Calculated properties

Within DFT (PBEsol), Cu3S2 (copper sulfide) [R-3m] is found to have a mass per unit volume of 4.60 g cm⁻³, an energy above the lowest-energy combination of other phases of 63 meV atom⁻¹ and a D(E_F) of 0.32 per eV per atom.

SrLaInS4 (strontium lanthanum indium sulfide) [Pnma] was studied in DFT (r2SCAN), where its volume equals 24.5 Å³ per atom.

Cs2GeSe3 [C2/m] was studied in r2SCAN+rVV10, where its absolute ratio of negative- to positive-Grüneisen mode contributions to thermal expansion at room temperature, calculated with r²SCAN equals 2 %.

the β1-trinickel silicide(221) surface (without spin polarization) was studied in DFT (r2SCAN), where its E_vac − E_F equals 4.72 eV.

NbHg2 intermetallic [I4/mmm] was studied in optB86b-vdW, where its volume equals 19.6 Å³ per atom.

Within DD-r2SCANH with spin-orbit coupling, BiMg2VO6 (bismuth magnesium vanadium oxide) [Cmcm] is found to have a DD-r²SCANH E_g(min. direct) − E_g(fundamental) of 0.01 eV.

MgMn3Au2Te12 (magnesium manganese gold telluride) [P2_1] was studied in DFT (r2SCAN) (remark: the magnetic order is undecided), where its maximum atomic magnetic moment μ_max equals 4.35 μ_B, its magnetisation μ_0M equals 0.00 T, its Fermi-level spin polarization magnitude equals 0.00 % and its energy gain of the FM state over the most stable alternative spin configuration equals -24 meV per magnetic atom.

Mn4Pd intermetallic [Immm] was studied in DFT (r2SCAN), where its mass per unit volume equals 7.32 g cm⁻³, its energy above the lowest-energy combination of other phases equals 7 meV atom⁻¹, its cohesive energy (E_coh) equals 3.61 eV atom⁻¹ and its D(E_F) equals 0.51 per eV per atom.

Within DFT (r2SCAN), the (111) face of Hf4GaGe (hafnium gallium germanide) [I422] is found to have a surface formation energy of 2.15 J m-2.

LiSr2SiCl [P6_3/mmc] was studied in r2SCAN+rVV10, where its ΔH_f equals -1.18 eV atom⁻¹.

Cu4Pt5IrTe11I4 [C2/m] was studied in r2SCAN+rVV10, where its mass per unit volume equals 8.35 g cm⁻³, its energy above the lowest-energy combination of other phases equals 84 meV atom⁻¹, its cohesive energy (E_coh) equals 3.79 eV atom⁻¹ and its D(E_F) equals 0.21 per eV per atom.

Ni3Ga2Ge [P212121] was studied in DFT (r2SCAN), where its G equals 69 GPa and its Young's modulus (Y) equals 181 GPa.